Relaxed structures from a DFT study of O on Si's site at the Frank partial of interstitial type in Si (Fd-3m)

They can include metastable forms and reference structures, such as a clean host or a free molecule. Learned potentials proposed many of the starting structures, and made any amorphous part.

The defect in the dipole's cell (OSi623, charge -1, net moment 1 μB), relaxed in r2SCAN:
624
Lattice="20.0514 -20.3168 -0.0005 20.2121 20.3168 -0.0013 0 0 15.3992" pbc="T T T"
Si 25.356 -12.388 0.018
Si 18.641 -9.754 0.021
Si 14.105 -9.165 0.012
Si 20.891 -9.007 0.037
Si 14.131 -6.77 0.046
Si 30.068 3.929 0.022
Si 30.05 6.401 0.022
Si 25.572 6.763 0.036
Si 18.8 9.028 0.033
Si 25.592 9.156 0.001
Si 21.051 9.77 0.013
Si 14.328 12.424 0.016
Si 25.372 -10.044 0.051
Si 27.656 -9.511 0.091
Si 27.653 -7.128 0.098
Si 20.917 -6.657 0.072
Si 29.915 -6.543 0.102
Si 23.196 -5.969 0.085
Si 16.363 -5.894 0.066
Si 29.937 -4.147 0.124
Si 23.242 -3.595 0.119
Si 16.381 -3.513 0.113
Si 25.522 -2.88 0.131
Si 11.801 -2.809 0.119
Si 18.658 -2.734 0.118
Si 21.04 2.749 0.115
Si 27.909 2.76 0.089
Si 23.321 3.521 0.103
Si 16.453 3.612 0.13
Si 23.335 5.901 0.057
Si 16.496 5.989 0.091
Si 9.776 6.567 0.124
Si 18.776 6.675 0.07
Si 12.04 7.152 0.109
Si 12.036 9.536 0.089
Si 14.319 10.076 0.052
Si 25.486 -0.465 0.216
Si 18.711 -0.362 0.18
Si 20.987 0.377 0.172
Si 14.167 2.902 0.161
Si 9.758 4.169 0.173
Si 27.757 0.283 0.274
Si 14.176 0.481 0.274
Si 11.916 -0.291 0.424
Si 8.299 -1.344 1.474
Si 6.011 -1.141 1.603
Si 33.6 -1.032 1.651
Si 5.949 1.122 1.661
Si 3.838 1.955 1.745
Si 37.796 1.994 1.743
Si 22.081 18.348 1.735
Si 19.733 -19.14 1.754
Si 6.396 -4.783 1.84
Si 8.511 -3.641 1.841
Si 35.747 -1.865 1.762
Si 33.557 1.243 1.777
Si 22.132 16.005 1.835
Si 19.934 19.165 1.756
Si 24.117 -16.061 1.873
Si 17.561 -15.981 1.852
Si 19.758 -15.194 1.864
Si 13.073 -13.212 1.897
Si 26.442 -13.249 1.941
Si 19.755 -12.861 1.904
Si 15.258 -12.23 1.905
Si 21.992 -12.132 1.921
Si 15.264 -9.87 1.934
Si 10.803 -9.581 1.897
Si 10.864 -7.203 1.89
Si 33.305 -4.689 1.892
Si 35.593 -4.185 1.871
Si 6.362 4.741 1.898
Si 33.349 4.771 1.879
Si 28.849 7.162 1.885
Si 22.202 9.027 1.94
Si 28.904 9.548 1.889
Si 24.434 9.874 1.92
Si 17.703 12.167 1.914
Si 24.442 12.233 1.884
Si 19.941 12.888 1.893
Si 26.629 13.204 1.866
Si 13.241 13.294 1.941
Si 19.934 15.22 1.851
Si 28.739 -10.431 2.019
Si 22.017 -9.793 1.958
Si 24.296 -9.16 1.977
Si 17.494 -9.014 1.95
Si 30.994 -7.477 2.015
Si 24.328 -6.789 2.005
Si 17.514 -6.651 1.987
Si 26.615 -6.151 2.022
Si 12.975 -6.024 1.972
Si 19.776 -5.878 2
Si 26.678 -3.723 2.043
Si 12.971 -3.589 2.034
Si 19.811 -3.514 2.038
Si 22.099 -2.787 2.047
Si 15.227 -2.728 2.045
Si 24.48 2.733 2.031
Si 31.34 3.444 1.963
Si 19.887 3.532 2.036
Si 26.747 3.572 2.007
Si 19.919 5.896 1.997
Si 26.729 6.007 1.959
Si 13.107 6.216 2.038
Si 22.184 6.664 1.978
Si 15.387 6.838 2.012
Si 8.694 7.505 2.034
Si 15.408 9.203 1.976
Si 17.684 9.83 1.954
Si 10.954 10.458 2.015
Si 28.975 -3.033 2.058
Si 22.13 -0.412 2.104
Si 24.397 0.34 2.139
Si 17.572 0.428 2.113
Si 17.598 2.805 2.057
Si 10.792 3.16 2.133
Si 13.07 3.808 2.076
Si 29.025 -0.509 2.183
Si 15.306 -0.333 2.171
O 31.862 1.69 2.174
Si 10.874 0.721 2.424
Si 30.999 0.42 3.241
Si 8.823 -0.071 3.336
Si 5.033 -1.936 3.55
Si 32.467 -1.464 3.62
Si 7.148 1.594 3.582
Si 34.73 1.974 3.627
Si 20.748 -18.338 3.689
Si 2.877 -1.162 3.652
Si 36.832 -1.129 3.671
Si 2.835 1.153 3.669
Si 36.862 1.179 3.684
Si 18.918 18.357 3.679
Si 20.832 -15.995 3.785
Si 23.05 -15.259 3.801
Si 16.495 -15.202 3.795
Si 16.437 -12.884 3.826
Si 23.079 -12.943 3.843
Si 18.65 -12.084 3.835
Si 11.951 -10.231 3.824
Si 9.713 -6.548 3.804
Si 5.19 -4.227 3.755
Si 9.736 -4.158 3.789
Si 32.222 -3.79 3.803
Si 7.444 3.88 3.82
Si 30.007 4.095 3.812
Si 34.548 4.26 3.803
Si 30.009 6.508 3.788
Si 32.113 7.721 3.813
Si 25.592 9.157 3.846
Si 27.753 10.218 3.812
Si 21.056 12.112 3.821
Si 27.802 12.587 3.794
Si 23.273 12.912 3.805
Si 16.609 12.983 3.83
Si 23.231 15.235 3.765
Si 16.631 15.302 3.786
Si 18.857 16.015 3.773
Si 25.359 -12.384 3.866
Si 25.376 -10.038 3.899
Si 18.65 -9.744 3.871
Si 27.659 -9.502 3.937
Si 14.107 -9.155 3.859
Si 20.9 -8.999 3.886
Si 27.657 -7.116 3.944
Si 14.131 -6.763 3.894
Si 20.927 -6.648 3.92
Si 29.917 -6.523 3.945
Si 23.208 -5.959 3.933
Si 16.364 -5.89 3.915
Si 23.322 3.522 3.947
Si 23.335 5.902 3.905
Si 16.496 5.989 3.94
Si 18.776 6.675 3.918
Si 25.572 6.763 3.879
Si 18.8 9.028 3.88
Si 12.036 9.537 3.937
Si 21.052 9.77 3.861
Si 14.32 10.073 3.897
Si 14.331 12.419 3.857
Si 29.922 -4.115 3.967
Si 23.256 -3.585 3.964
Si 16.382 -3.511 3.962
Si 25.548 -2.877 3.979
Si 11.8 -2.808 3.968
Si 18.659 -2.733 3.967
Si 18.712 -0.361 4.029
Si 20.988 0.377 4.02
Si 21.042 2.749 3.962
Si 27.912 2.801 3.951
Si 14.166 2.902 4.01
Si 16.453 3.612 3.979
Si 9.757 4.169 4.023
Si 9.776 6.567 3.974
Si 12.04 7.153 3.959
Si 25.583 -0.466 4.063
Si 27.878 0.297 4.136
Si 14.174 0.481 4.123
Si 11.914 -0.291 4.274
Si 8.297 -1.344 5.325
Si 31.468 1.447 5.361
Si 6.008 -1.143 5.454
Si 33.742 -1.076 5.526
Si 5.945 1.12 5.512
Si 33.741 1.184 5.52
Si 19.759 -19.144 5.623
Si 35.844 -1.928 5.6
Si 3.835 1.955 5.597
Si 37.834 1.995 5.627
Si 22.08 18.346 5.586
Si 19.931 19.16 5.606
Si 24.117 -16.061 5.724
Si 17.575 -15.98 5.714
Si 19.768 -15.194 5.72
Si 13.081 -13.178 5.738
Si 10.803 -9.576 5.746
Si 10.863 -7.199 5.739
Si 6.397 -4.784 5.688
Si 33.322 -4.688 5.723
Si 35.623 -4.228 5.718
Si 8.511 -3.641 5.69
Si 6.362 4.742 5.748
Si 33.323 4.82 5.722
Si 28.85 7.171 5.729
Si 28.903 9.555 5.733
Si 24.443 12.233 5.733
Si 19.943 12.886 5.743
Si 26.63 13.203 5.714
Si 19.937 15.218 5.703
Si 22.135 16.003 5.685
Si 26.442 -13.248 5.79
Si 19.757 -12.862 5.757
Si 15.264 -12.209 5.752
Si 21.991 -12.137 5.772
Si 15.268 -9.855 5.783
Si 22.011 -9.801 5.808
Si 24.287 -9.174 5.827
Si 17.499 -9.006 5.799
Si 17.518 -6.644 5.835
Si 12.974 -6.022 5.822
Si 19.782 -5.873 5.848
Si 31.207 3.711 5.757
Si 19.92 5.897 5.845
Si 26.726 6.024 5.81
Si 22.184 6.665 5.826
Si 22.203 9.027 5.789
Si 15.409 9.203 5.824
Si 17.685 9.831 5.801
Si 24.436 9.873 5.768
Si 17.703 12.17 5.758
Si 13.246 13.293 5.773
Si 28.74 -10.428 5.866
Si 30.997 -7.468 5.859
Si 24.309 -6.81 5.856
Si 26.59 -6.19 5.875
Si 26.627 -3.784 5.902
Si 12.97 -3.588 5.883
Si 19.817 -3.51 5.885
Si 28.904 -3.135 5.94
Si 22.108 -2.783 5.892
Si 15.227 -2.727 5.894
Si 22.152 -0.408 5.938
Si 24.479 2.74 5.877
Si 17.598 2.805 5.906
Si 19.887 3.532 5.883
Si 26.737 3.595 5.863
Si 13.07 3.807 5.925
Si 13.107 6.215 5.886
Si 15.388 6.837 5.861
Si 8.694 7.507 5.882
Si 10.954 10.464 5.861
Si 15.305 -0.333 6.02
Si 24.432 0.346 5.968
Si 17.57 0.428 5.96
Si 10.791 3.159 5.982
Si 28.84 -0.697 6.187
Si 10.87 0.72 6.275
Si 30.872 0.087 7.138
Si 8.818 -0.071 7.189
Si 5.034 -1.941 7.402
Si 32.539 -1.568 7.438
Si 7.139 1.592 7.436
Si 2.878 -1.165 7.504
Si 36.84 -1.133 7.53
Si 2.845 1.15 7.529
Si 36.825 1.18 7.537
Si 34.683 1.968 7.471
Si 18.924 18.359 7.54
Si 20.761 -18.343 7.558
Si 20.836 -15.999 7.64
Si 16.473 -15.209 7.639
Si 5.195 -4.233 7.608
Si 9.735 -4.157 7.639
Si 34.517 4.256 7.638
Si 27.801 12.588 7.644
Si 23.234 15.234 7.616
Si 16.642 15.283 7.645
Si 18.861 16.016 7.625
Si 23.052 -15.261 7.654
Si 16.428 -12.889 7.674
Si 23.078 -12.947 7.694
Si 25.357 -12.389 7.717
Si 18.643 -12.089 7.685
Si 11.95 -10.224 7.676
Si 25.372 -10.045 7.75
Si 18.645 -9.748 7.721
Si 14.106 -9.151 7.71
Si 20.895 -9.004 7.736
Si 14.131 -6.76 7.744
Si 9.712 -6.547 7.655
Si 32.245 -3.857 7.655
Si 7.442 3.879 7.67
Si 29.949 4.183 7.678
Si 29.981 6.562 7.671
Si 25.57 6.77 7.733
Si 32.11 7.732 7.663
Si 18.801 9.029 7.729
Si 25.591 9.162 7.698
Si 21.054 9.769 7.712
Si 14.319 10.073 7.743
Si 27.754 10.219 7.664
Si 21.058 12.111 7.673
Si 14.331 12.421 7.702
Si 23.276 12.91 7.657
Si 16.614 12.969 7.684
Si 27.656 -9.513 7.789
Si 27.652 -7.131 7.798
Si 20.92 -6.653 7.77
Si 29.916 -6.546 7.803
Si 23.199 -5.967 7.784
Si 16.365 -5.889 7.764
Si 29.932 -4.149 7.835
Si 23.243 -3.592 7.817
Si 16.382 -3.509 7.811
Si 25.529 -2.886 7.837
Si 11.8 -2.809 7.819
Si 18.66 -2.732 7.813
Si 21.041 2.751 7.81
Si 27.894 2.817 7.802
Si 23.32 3.524 7.797
Si 16.453 3.612 7.828
Si 23.335 5.904 7.754
Si 16.497 5.989 7.789
Si 9.775 6.567 7.823
Si 18.777 6.676 7.767
Si 12.039 7.152 7.806
Si 12.036 9.536 7.783
Si 25.529 -0.466 7.936
Si 18.717 -0.36 7.871
Si 20.996 0.379 7.857
Si 14.166 2.902 7.859
Si 9.756 4.168 7.872
Si 14.173 0.481 7.971
Si 11.914 -0.292 8.122
Si 27.792 0.3 8.051
Si 31.38 1.354 9.145
Si 8.294 -1.347 9.177
Si 6.005 -1.143 9.307
Si 33.662 1.158 9.339
Si 33.724 -1.103 9.381
Si 5.94 1.119 9.371
Si 22.083 18.346 9.44
Si 19.738 -19.145 9.479
Si 6.399 -4.792 9.546
Si 8.511 -3.645 9.544
Si 35.833 -1.935 9.452
Si 3.828 1.951 9.463
Si 37.804 1.987 9.481
Si 22.136 16.003 9.536
Si 19.935 19.16 9.464
Si 24.117 -16.065 9.576
Si 17.56 -15.987 9.557
Si 19.756 -15.2 9.567
Si 26.439 -13.252 9.641
Si 13.069 -13.197 9.583
Si 19.749 -12.868 9.606
Si 15.252 -12.221 9.6
Si 21.985 -12.143 9.622
Si 15.262 -9.863 9.632
Si 10.802 -9.571 9.6
Si 17.492 -9.012 9.649
Si 10.862 -7.196 9.592
Si 33.325 -4.72 9.585
Si 35.622 -4.237 9.567
Si 31.187 3.642 9.559
Si 6.361 4.738 9.598
Si 33.296 4.795 9.562
Si 28.83 7.203 9.606
Si 22.204 9.028 9.641
Si 28.894 9.575 9.6
Si 24.438 9.874 9.624
Si 17.706 12.163 9.613
Si 24.444 12.233 9.588
Si 19.943 12.885 9.594
Si 26.637 13.191 9.575
Si 13.248 13.27 9.631
Si 19.939 15.217 9.554
Si 28.738 -10.437 9.717
Si 22.005 -9.807 9.658
Si 24.281 -9.182 9.677
Si 30.997 -7.49 9.713
Si 24.301 -6.819 9.706
Si 17.512 -6.65 9.685
Si 26.581 -6.203 9.726
Si 12.975 -6.021 9.673
Si 19.774 -5.879 9.698
Si 12.971 -3.588 9.734
Si 19.807 -3.515 9.735
Si 22.094 -2.789 9.745
Si 15.228 -2.727 9.744
Si 24.466 2.738 9.731
Si 19.888 3.534 9.734
Si 26.724 3.593 9.72
Si 19.921 5.899 9.696
Si 26.72 6.027 9.664
Si 13.107 6.216 9.736
Si 22.187 6.665 9.679
Si 15.388 6.838 9.71
Si 8.692 7.5 9.733
Si 15.409 9.203 9.672
Si 17.686 9.827 9.653
Si 10.953 10.449 9.712
Si 26.617 -3.798 9.752
Si 28.894 -3.155 9.792
Si 22.119 -0.412 9.793
Si 24.383 0.343 9.833
Si 17.572 0.429 9.805
Si 17.598 2.806 9.755
Si 10.792 3.159 9.832
Si 13.07 3.807 9.775
Si 15.306 -0.332 9.866
Si 28.81 -0.718 10.051
Si 10.876 0.72 10.123
Si 8.827 -0.073 11.035
Si 30.839 0.082 11.002
Si 5.028 -1.937 11.255
Si 32.51 -1.574 11.293
Si 7.154 1.592 11.282
Si 34.6 1.941 11.309
Si 20.722 -18.346 11.423
Si 2.871 -1.164 11.361
Si 36.826 -1.135 11.381
Si 2.816 1.151 11.39
Si 36.762 1.178 11.384
Si 18.914 18.362 11.392
Si 20.827 -16.003 11.488
Si 23.045 -15.266 11.503
Si 16.457 -15.222 11.483
Si 23.072 -12.951 11.544
Si 16.418 -12.9 11.521
Si 18.633 -12.097 11.533
Si 11.948 -10.231 11.526
Si 9.715 -6.553 11.512
Si 5.189 -4.229 11.458
Si 9.737 -4.161 11.493
Si 32.237 -3.865 11.505
Si 7.445 3.88 11.52
Si 29.959 4.14 11.506
Si 34.5 4.236 11.475
Si 29.99 6.528 11.513
Si 32.105 7.724 11.508
Si 27.764 10.202 11.545
Si 21.055 12.113 11.525
Si 27.807 12.575 11.512
Si 23.272 12.912 11.508
Si 16.614 12.968 11.536
Si 23.229 15.236 11.47
Si 16.643 15.283 11.495
Si 18.859 16.018 11.474
Si 25.353 -12.394 11.567
Si 25.367 -10.051 11.6
Si 18.639 -9.756 11.57
Si 27.651 -9.521 11.638
Si 14.104 -9.156 11.56
Si 20.888 -9.011 11.586
Si 27.646 -7.141 11.648
Si 14.13 -6.764 11.595
Si 20.913 -6.66 11.62
Si 29.912 -6.563 11.649
Si 23.19 -5.976 11.634
Si 16.363 -5.892 11.615
Si 27.889 2.796 11.647
Si 23.336 5.904 11.61
Si 16.496 5.991 11.64
Si 18.776 6.677 11.62
Si 25.575 6.767 11.592
Si 18.8 9.03 11.583
Si 25.594 9.158 11.555
Si 12.037 9.533 11.637
Si 21.052 9.771 11.563
Si 14.321 10.066 11.597
Si 14.334 12.41 11.558
Si 29.925 -4.174 11.68
Si 23.231 -3.6 11.666
Si 16.38 -3.512 11.662
Si 25.515 -2.9 11.686
Si 11.802 -2.81 11.67
Si 18.657 -2.734 11.666
Si 18.704 -0.361 11.723
Si 20.975 0.379 11.711
Si 21.037 2.751 11.663
Si 14.167 2.902 11.709
Si 23.318 3.525 11.653
Si 16.454 3.613 11.679
Si 9.757 4.168 11.723
Si 9.776 6.566 11.674
Si 12.04 7.15 11.658
Si 25.494 -0.48 11.781
Si 14.178 0.481 11.822
Si 27.744 0.275 11.892
Si 11.918 -0.292 11.973
Si 8.301 -1.345 13.024
Si 31.271 1.259 13.063
Si 6.013 -1.142 13.153
Si 33.696 -1.108 13.24
Si 5.953 1.121 13.211
Si 33.568 1.148 13.194
Si 19.676 -19.142 13.343
Si 35.811 -1.929 13.301
Si 3.844 1.954 13.298
Si 37.72 1.98 13.349
Si 22.067 18.351 13.295
Si 19.914 19.163 13.321
Si 24.117 -16.062 13.424
Si 17.55 -15.993 13.4
Si 19.748 -15.206 13.414
Si 13.062 -13.209 13.427
Si 15.246 -12.228 13.448
Si 10.865 -7.21 13.446
Si 6.396 -4.782 13.392
Si 33.326 -4.719 13.431
Si 35.619 -4.231 13.412
Si 8.511 -3.642 13.392
Si 31.195 3.573 13.386
Si 6.362 4.74 13.448
Si 33.282 4.782 13.397
Si 24.442 12.233 13.437
Si 19.939 12.89 13.447
Si 26.628 13.205 13.421
Si 19.93 15.223 13.408
Si 22.128 16.007 13.388
Si 26.441 -13.25 13.491
Si 19.742 -12.874 13.454
Si 21.978 -12.149 13.471
Si 15.26 -9.869 13.482
Si 21.998 -9.814 13.508
Si 10.806 -9.591 13.457
Si 24.273 -9.191 13.527
Si 17.491 -9.015 13.499
Si 17.512 -6.652 13.536
Si 12.975 -6.027 13.525
Si 19.774 -5.88 13.55
Si 19.919 5.896 13.547
Si 26.733 6.011 13.519
Si 22.183 6.664 13.53
Si 28.882 7.113 13.493
Si 22.202 9.027 13.491
Si 15.408 9.205 13.528
Si 28.918 9.515 13.473
Si 17.684 9.833 13.507
Si 24.434 9.874 13.474
Si 17.701 12.171 13.47
Si 13.248 13.272 13.481
Si 28.738 -10.434 13.568
Si 30.997 -7.485 13.566
Si 24.29 -6.832 13.556
Si 26.565 -6.22 13.576
Si 26.593 -3.825 13.601
Si 12.971 -3.591 13.585
Si 19.808 -3.516 13.586
Si 28.86 -3.196 13.621
Si 22.095 -2.788 13.597
Si 15.227 -2.729 13.595
Si 22.106 -0.411 13.64
Si 24.472 2.735 13.582
Si 17.597 2.805 13.607
Si 19.886 3.532 13.586
Si 26.738 3.585 13.57
Si 13.071 3.808 13.625
Si 13.108 6.216 13.587
Si 15.388 6.839 13.563
Si 8.693 7.503 13.584
Si 10.953 10.453 13.564
Si 15.306 -0.333 13.72
Si 24.364 0.342 13.677
Si 17.572 0.428 13.661
Si 10.793 3.16 13.682
Si 28.784 -0.786 13.823
Si 10.877 0.721 13.974
Si 8.826 -0.071 14.885
Si 30.666 0.019 14.947
Si 5.035 -1.935 15.099
Si 32.427 -1.552 15.112
Si 7.152 1.594 15.131
Si 20.752 -18.341 15.239
Si 2.88 -1.162 15.202
Si 36.79 -1.123 15.236
Si 2.839 1.152 15.218
Si 34.464 1.966 15.18
Si 20.829 -15.998 15.334
Si 16.467 -15.218 15.329
Si 5.19 -4.226 15.306
Si 9.737 -4.159 15.34
Si 32.249 -3.851 15.344
Si 36.661 1.186 15.272
Si 34.503 4.26 15.311
Si 27.802 12.586 15.347
Si 23.23 15.236 15.316
Si 18.846 16.025 15.328
Si 18.887 18.371 15.251
Si 23.047 -15.261 15.352
Si 16.418 -12.897 15.37
Si 23.076 -12.946 15.392
Si 18.634 -12.095 15.383
Si 11.953 -10.253 15.382
Si 9.713 -6.549 15.356
Si 7.445 3.881 15.369
Si 32.115 7.69 15.369
Si 27.753 10.217 15.371
Si 21.055 12.112 15.372
Si 23.272 12.913 15.356
Si 16.606 12.985 15.393
Si 16.624 15.304 15.355
